Simulation summary

MgMn3Te4 in P-4m2; r²SCAN+rVV10; mean phonon frequency (Mg): 230 cm-1; mean phonon frequency (Mn): 155 cm-1; mean phonon frequency (Te): 98 cm-1
LaNaSe2 in R-3m; r²SCAN+rVV10; mean phonon frequency (Na): 135 cm-1; mean phonon frequency (La): 111 cm-1; mean phonon frequency (Se): 123 cm-1
Ni2O4Ti in Fd-3m; r²SCAN+U; mean phonon frequency (Ni): 228 cm-1; mean phonon frequency (Ti): 363 cm-1; mean phonon frequency (O): 440 cm-1
NaCl-type BiTm; r²SCAN+rVV10; mean phonon frequency (Tm): 92 cm-1; mean phonon frequency (Bi): 90 cm-1
Ca2InN in Cmcm; r2SCAN; mean phonon frequency (Ca): 203 cm-1; mean phonon frequency (In): 77 cm-1; mean phonon frequency (N): 362 cm-1
Cu2In2SSe3 in C2; r2SCAN; mean phonon frequency: 149 cm-1; Debye temperature of the mean phonon frequency: 285 K; widest phonon gap: 57 cm-1; zero point energy: 27.7 meV/atom; isochoric specific heat at 298 K: 0.302 J/(g K)
K3GeO3(NH2) in P-1; r2SCAN; mean phonon frequency (K): 133 cm-1; mean phonon frequency (Ge): 278 cm-1; mean phonon frequency (O): 381 cm-1; mean phonon frequency (N): 506 cm-1; mean phonon frequency (H): 1695 cm-1
Fe4Se3Te in Amm2; r²SCAN+rVV10; mean phonon frequency: 165 cm-1; Debye temperature of the mean phonon frequency: 317 K; widest phonon gap: 0 cm-1; zero point energy: 30.7 meV/atom; isochoric specific heat at 298 K: 0.319 J/(g K)
Cl4I2PaTl2 in C2/m; r²SCAN+rVV10; mean phonon frequency (Tl): 34 cm-1; mean phonon frequency (Pa): 99 cm-1; mean phonon frequency (I): 65 cm-1; mean phonon frequency (Cl): 146 cm-1
CuF6Ti in P-1; r2SCAN; mean phonon frequency (Cu): 209 cm-1; mean phonon frequency (Ti): 357 cm-1; mean phonon frequency (F): 295 cm-1
Cu6MnTaSe8 in F-43m; r2SCAN; mean phonon frequency: 153 cm-1; Debye temperature of the mean phonon frequency: 294 K; widest phonon gap: 50 cm-1; zero point energy: 28.5 meV/atom; isochoric specific heat at 298 K: 0.303 J/(g K)
In2Mg2SSe4 in P-3m1; r²SCAN+rVV10; mean phonon frequency (Mg): 206 cm-1; mean phonon frequency (In): 128 cm-1; mean phonon frequency (Se): 143 cm-1; mean phonon frequency (S): 181 cm-1
LaNiSn in Pnma; r2SCAN; mean phonon frequency (La): 101 cm-1; mean phonon frequency (Ni): 122 cm-1; mean phonon frequency (Sn): 123 cm-1
Al2GeO4 in Ama2; r2SCAN; mean phonon frequency (Al): 476 cm-1; mean phonon frequency (Ge): 184 cm-1; mean phonon frequency (O): 477 cm-1
Li2C2O4 in P21/c; r2SCAN; mean phonon frequency (Li): 357 cm-1; mean phonon frequency (C): 979 cm-1; mean phonon frequency (O): 505 cm-1
Na2O2 in P-62m; r2SCAN; mean phonon frequency (Na): 221 cm-1; mean phonon frequency (O): 360 cm-1